## NO adsorbed on CH<sub>2</sub>CHCH<sub>2</sub>-precovered Ir(111) with 2.9 CH<sub>2</sub>CHCH<sub>2</sub> per nm², 1.03 nm² of surface per periodic cell
rev-vdW-DF2 results
shortest bond from adsorbate N to surface Ir: 2.05 Å
N-O bond length within the adsorbate: 1.24 Å